{"formula": "Nb2Cr", "sg": "I4/mmm", "xc": "r2SCAN", "formation energy [eV atom⁻¹]": 0.14}